Calculations on a neutral lithium interstitial defect in CoNiCr<sub>4</sub>S<sub>8</sub> (I-4m2) (28-atom supercell) with DFT-r2SCAN (remark: doubtful) yield a density of states within about 0.4 eV of the Fermi level of 0.338 states/eV per atom, a spin polarisation near the Fermi level of 47.26 %, a net spin moment of the cell of 24.98 μB and a largest spin moment on one atom of 2.968 μB. With DFT (LDA), we obtain for a neutral cobalt vacancy in CoCNO<sub>2</sub>H<sub>5</sub>Cl<sub>2</sub> (C2/c) (48-atom supercell) (remark: doubtful: the moment doesn't fit the electron count, so bands are partly filled on this k-mesh) a net spin moment of the cell of 10.85 μB and a largest spin moment on one atom of 2.660 μB. Calculations on Ti<sub>6</sub>Co<sub>5</sub>Cu (Immm) with DFT-PBEsol yield a lattice constant a of 4.179 Å, a lattice constant b of 5.902 Å, a lattice constant c of 12.55 Å, a density of 6.926 g/cm³, a mean distance to the nearest neighbour of 2.538 Å and a shortest distance between two atoms of 2.527 Å. With optB88-vdW, we obtain for a neutral Cr vacancy (6-fold site) in CuCr5Se8 (I-4m2) (28-atom cell, from the pure elements) (remark: doubtful: it includes the strain energy of another functional's geometry) a formation energy of 2.26 eV. Calculations on the (100) facet of SnHg<sub>3</sub>Se<sub>4</sub> (I-42m) (6.3 Å thick layer) with DFT-PBEsol yield a calculated smallest direct gap of 1.421 eV. Calculations on MgScIr4Ga2 (P4/mmm) with TM yield a density of states within about 0.4 eV of the Fermi level of 0.192 states/eV per atom. With DFT-HSE06, we obtain for a neutral nitrogen vacancy (site 6 of 8) in ZnN<sub>6</sub> (C2) (supercell of 42 atoms, under zinc-rich conditions) a formation energy of 0.32 eV. With DFT-HSE06, we obtain for the (11-20) facet of ordered In<sub>0.25</sub>Ga<sub>0.75</sub>P<sub>0.75</sub>Sb<sub>0.25</sub> (P3m1) (6.0 Å thick layer) a calculated band gap of 1.29 eV. Calculations on the (11-20) facet of HgZn<sub>2</sub>Te<sub>3</sub> (P3m1) (8.8 Å thick layer) with DFT (LDA) yield an electron affinity of 3.95 eV. With DFT-r2SCAN, we obtain for a neutral Cu interstitial in RbYTl2Cl6 (R3) (30-atom cell, from the pure elements) (remark: doubtful: it includes the strain energy of another functional's geometry) a formation energy of 2.60 eV. Calculations on the (010) facet of W<sub>4</sub>Ni<sub>3</sub> (Cm) (6.6 Å thick layer) with DFT-r2SCAN (remark: doubtful: the cell's symmetry or starting geometry may have kept it from a lower structure) yield a density of states within about 0.2 eV of the Fermi level of 1.089 states/eV per atom. Calculations on the (110) surface of HfFeIrGa (F-43m) (8.7 Å film) with DFT-HSE06 (remark: doubtful: this k-mesh is coarse for a metal) yield a work function of 4.47 eV. With DFT-r2SCAN, we obtain for the (100) facet of BaCaZnP<sub>2</sub> (Cmc2<sub>1</sub>) (8.3 Å thick layer) an ionization potential of 3.48 eV. Calculations on HfCuGaAl (Pmmm) with DFT-HSE06 yield a density of states within about 0.4 eV of the Fermi level of 0.262 states/eV per atom. Calculations on the (100) facet of WV<sub>2</sub>IrO<sub>8</sub> (Imm2) (9.8 Å thick layer) with DFT-HSE06 (remark: doubtful) yield a work function of 5.66 eV. Calculations on a substitutional yttrium impurity in W (1 of 32 replaced) with DFT-PBEsol yield a substitution energy of 1.96 eV.